We ran r²SCAN+rVV10 on the reaction O-H* + Ru(EtCp)(NC4H4) → O-Ru(EtCp)* + pyrrole (Ru(EtCp)(NC4H4) = (ethylcyclopentadienyl)(pyrrolyl)ruthenium) on amorphous SiO2 with 4.1×10¹⁴ OH/cm² (1.45 nm² cell) (remark: one patch of a glass that a learned potential made; the slab has a lower form) and found that its lower limit of the transition-state imaginary frequency is 79 cm-1 and its zero-point vibrational energy (ZPVE) correction to the transition-state energy vs separated reactants is 0.01 eV.

We ran DD-r²SCAN + one-dimensional multiphonon theory with HSE06 coupling on a Sb dopant on an Al site in alpha-aluminium oxide in R-3c, no. 167 (net spin 0 μB at charge 0 and 1 μB at charge -1) (remark: such values missed their lab check badly, and real capture can be far faster) and found that its electron trapping cross-section at 300 K, direct multiphonon mechanism, trap charge 0 before capture is 2.3e-15 cm².

We ran HSE06-D3(BJ)//r²SCAN+rVV10 on the etch step (*N)2SiF2 + MeOH(g) → (*N)SiF2(OCH3) + *NH (MeOH breaking the Si-N back bond; once the site has reacted with 1 HF; the site also has a dative bond to *NH2) on β-Si3N4(0001) with surface group densities of 6.0 nm⁻² for NH2 and 6.0 nm⁻² for NH (1.50 nm² cell) (remark: other bonds change too) and found that its computed bandgap of the thin slab with surface states in the adsorbed-product configuration is 4.32 eV.

When an isolated pair of neutral Kr and Ir atoms (lowest electronic state found, spin-unrestricted) is calculated with scalar-relativistic r²SCAN, the excess of α over β electrons at an interatomic distance of 1.4 Å is 1, the excess of α over β electrons at an interatomic distance of 1.5 Å is 1, the excess of α over β electrons at an interatomic distance of 1.6 Å is 1, the excess of α over β electrons at an interatomic distance of 1.8 Å is 1, the excess of α over β electrons at an interatomic distance of 2 Å is 1 and the excess of α over β electrons at an interatomic distance of 2.2 Å is 1.